We ran HSE06 on r2SCAN+rVV10 geometries on polar orthorhombic (Pca21) ZrO$_2$ with Sc on 12.5% of the cation sites and Nb on 12.5% of the cation sites (fully relaxed Zr$_{24}$Sc$_4$Nb$_4$O$_{64}$ supercell, one special quasi-random structure) (remark: not checked against measurements) and found that its computed bandgap (counting any defect levels) is 4.6 eV.

We ran HSE06 on r2SCAN+rVV10 geometries on tetragonal (P42/nmc) Hf0.5Zr0.5O2 with Be on 3.12% of the cation sites and compensating vacancies on 1.56% of the O sites (clamped to the polar phase's (001) plane at -2% biaxial strain, in its own lowest orientation, one quasi-random Zr16Hf15BeO63 cell) (remark: not checked against measurements) and found that its computed bandgap (counting any defect levels) is 5.8 eV.

When wurtzite Zn$_{0.67}$Mg$_{0.33}$O doped with Y (4.17% of cation sites), charge-compensated by cation vacancies (2.08% of cation sites) (fully relaxed Zn$_{29}$Mg$_{16}$Y$_2$O$_{48}$ supercell, one special quasi-random structure) is calculated with HSE06 on r2SCAN+rVV10 geometries (remark: this method missed its lab check), the computed bandgap (counting any defect levels) is 3.1 eV.

When Y,Gd-codoped polar orthorhombic (Pca2_1) ZrO$_2$ with Y on 6.25% and Gd on 6.25% of the cation sites and compensating vacancies on 3.12% of the O sites (fully relaxed Zr$_{28}$Y$_2$Gd$_2$O$_{62}$ supercell, one special quasi-random structure) is calculated with HSE06 on r2SCAN+rVV10 geometries (remark: not checked against measurements; a more distorted form of the stress-free polar phase is lower; 4f levels left out), the computed bandgap (counting any defect levels) is 5.0 eV.

When tetragonal (P42/nmc) HfO2 with Al on 12.5% of the cation sites and compensating vacancies on 3.12% of the O sites (clamped to the polar phase's (111) plane at +2% biaxial strain, in its own lowest orientation, one quasi-random Hf28Al4O62 cell) is calculated with DFT (LDA) (remark: not checked against measurements; the tetragonal cell is distorted, and is tetragonal only on average), the computed bandgap (counting any defect levels) is 4.3 eV.

We ran hybrid DFT (HSE06) on chromium-doped wurtzite AlN (25% of cation sites) (fully relaxed Al$_{36}$Cr$_{12}$N$_{48}$ supercell, one special quasi-random structure) (remark: this method missed its lab check) and found that its computed bandgap (counting any defect levels) is 1.3 eV.

We ran HSE06 on r2SCAN+rVV10 geometries on undoped tetragonal Hf$_{0.5}$Zr$_{0.5}$O$_2$ (P42/nmc) with charge-uncompensated vacancies on 3.12% of O sites (ε$_{xx}$ = ε$_{yy}$ = -2% referred to the polar phase's (111) plane, this phase's own lowest-energy orientation, one SQS realization, Hf$_{16}$Zr$_{16}$O$_{62}$) (remark: not checked against measurements; the tetragonal cell is distorted, and is tetragonal only on average; the atoms moved further after the cell was relaxed, which leaves some stress) and found that its computed bandgap (counting any defect levels) is 1.9 eV.

When O-deficient, Ca-doped monoclinic Hf$_{0.5}$Zr$_{0.5}$O$_2$ (P21/c), 3.12% of cation sites holding Ca and 1.56% of O sites empty for charge neutrality (ε$_{xx}$ = ε$_{yy}$ = +3% referred to the polar phase's (001) plane, this phase's own lowest-energy orientation, one SQS realization, Zr$_{16}$Hf$_{15}$CaO$_{63}$) is calculated with HSE06 on r2SCAN+rVV10 geometries (remark: not checked against measurements), the computed bandgap (counting any defect levels) is 5.4 eV.

When zinc-blende Al$_{0.67}$Sc$_{0.33}$N co-doped with 8.33% Ca on the cation sublattice and 8.33% O on the anion sublattice (fully relaxed Al$_{28}$Sc$_{16}$Ca$_4$N$_{44}$O$_4$ supercell, one special quasi-random structure) is calculated with r2SCAN+rVV10 (remark: the same calculation in HSE06 missed its lab check), the computed bandgap (counting any defect levels) is 2.7 eV.

We ran HSE06 on r2SCAN+rVV10 geometries on Ba-substituted Pbca HfO$_2$ (antipolar orthorhombic), Ba/(all cations) = 3.12%, compensating O vacancy site fraction = 1.56% (fully relaxed Hf$_{31}$BaO$_{63}$ supercell, one special quasi-random structure) (remark: not checked against measurements) and found that its computed bandgap (counting any defect levels) is 5.8 eV.

When antipolar orthorhombic (Pbca) ZrO2 with Ca on 3.12% of the cation sites and compensating vacancies on 1.56% of the O sites (clamped to the polar phase's (111) plane at 0% biaxial strain, in its own lowest orientation, one quasi-random Zr31CaO63 cell) is calculated with DFT (LDA) (remark: not checked against measurements), the computed bandgap (counting any defect levels) is 3.6 eV.

When scandium-doped wurtzite GaN (16.7% of cation sites) (uniform switching path through layered-hexagonal, (0001) film, ε$_{biax}$ = -1%, one quasirandom Ga$_{40}$Sc$_8$N$_{48}$ cell) is calculated with HSE06 on r2SCAN+rVV10 geometries, the computed bandgap (at the transition state) is 3.4 eV.

When Al-substituted polar orthorhombic ZrO$_2$ with Al on 6.25% of cation sites and 1.56% of the O sites vacant to compensate it (unstressed, one Zr$_{30}$Al$_2$O$_{63}$ SQS, +P to −P along the lowest unconstrained path located, 32 f.u. switched) is calculated with HSE06 on r2SCAN+rVV10 geometries, the computed bandgap (at the transition state) is 5.1 eV.

We ran HSE06 on r2SCAN+rVV10 geometries on anatase TiO$_2$:Ba,F (1 Ba replacing Ti, 2 F replacing O, 8-formula-unit cell) (space group P-42m, lowest-energy configuration sampled, fully relaxed at zero pressure) (remark: not checked against measurements) and found that its computed bandgap is 3.5 eV.

When ZrO$_2$ with the monoclinic P21/c structure and dual cation substitution by Y (3.12%) and Ta (3.12%) (fully relaxed Zr$_{30}$YTaO$_{64}$ supercell, one special quasi-random structure) is calculated with hybrid DFT (HSE06) (remark: not checked against measurements), the computed bandgap (counting any defect levels) is 5.2 eV.

When 1L α-In$_2$Se$_3$ (ε$_{biaxial}$ = +2%, optimised from a polar initial guess, 4-coordinated metal side down and 6-coordinated side up) is calculated with DFT (r2SCAN) (remark: not checked against measurements), the computed bandgap is 1.1 eV.